First-principles data

LuPd2Si2 (I4/mmm) / r2SCAN meta-GGA (remark: not checked against measurements) / e-ph coupling constant 0.419 / transport electron-phonon coupling constant λ_tr along a 0.474 / transport electron-phonon coupling constant λ_tr along c 0.420 / ω_log 15.0 meV
H_i near the a-Al₂O₃/a-InGa₃Zn₂O₈ interface, depth of 0.6 Å in amorphous InGa₃Zn₂O₈ from interface 1, 1 O neighbor(s) in charge state +1, 1 Ga and 1 Zn neighbor(s) in charge state -1 / r2SCAN meta-GGA (remark: one site in one model; one charge is only metastable; its depth differs with its charge; the same calculation in HSE06 missed its lab check) / (+1/-1) charge transition level above the a-InGa₃Zn₂O₈ VBM 2.91 eV